Computed values

Q: What does rev-vdW-DF2 give for RbOsOBr4 (C2/m, No. 12)?
A: The ΔHf is -1.02 eV per atom.

Q: What does rMS-RPBEl give for Hf3Zr3PtSb2 (P-62m, No. 189) (under biaxial strain of +1% in the (11-20) plane)?
A: The mean density of states in a window of roughly ±0.2 eV centred on EF is 0.640 states/eV per atom.

Q: What does SevenNet-l3i5 (machine-learned potential) give for CrPd12 (Im-3, No. 204) (remark: not the ground state)?
A: The atomic volume is 15.7 Å3/atom.

Q: What does DFT (PBEsol) give for Hf4N3 (R-3m, No. 166) (under biaxial strain of -1.5% in the (0001) plane)?
A: The atomic volume is 12.7 Å3/atom.

Q: What does DFT-LDA give for HfNbS4 (P-3m1, No. 164) (+0.8% uniaxial strain parallel to [1-100])?
A: The mean density of states in a window of roughly ±0.4 eV centred on EF is 0.371 states/eV per atom.

Task: estimate the r2SCAN meta-GGA result for Zr3VO (Cmcm, No. 63) (ISPIN = 1).
Answer: atomic volume 17.0 Å3/atom

Task: estimate the DFT (PBEsol) result for Au2CdSiSe4 (I-42m, No. 121) (constrained to the Ag2CdSiSe4 lattice).
Answer: calculated electronic band gap 0.00 eV

Task: estimate the HSE06 hybrid DFT result for Fr2NiH4 (I4/mmm, No. 139) (P = 4.5 GPa).
Answer: lowest photon energy hν with α ≥ 10 μm⁻¹ 4.146 eV, reflectivity R(λ = 589 nm) 9.718 %, index of refraction n for 589 nm light 1.906, absorption index k at 589 nm 0.000, index of refraction n for 193 nm light 1.652 and absorption index k at 193 nm 0.546

Task: estimate the DFT (PBEsol) result for Bi2O2S (Pnnm) (+1.5% biaxial strain in the (100) plane).
Answer: calculated direct gap Eg,dir 1.167 eV

Q: What does TPSS give for AlTi2NbN4 (R3m, No. 160)?
A: The calculated electronic band gap is 0.00 eV.

Q: What does vdW-DF2 give for CBr4 phase II (P = 6 GPa)?
A: The electron effective mass m* is 1.64 m₀.

Task: estimate the DFT-LDA result for TiPtO4 (C2/m) (remark: doubtful).
Answer: electron effective mass m* 2.36 m₀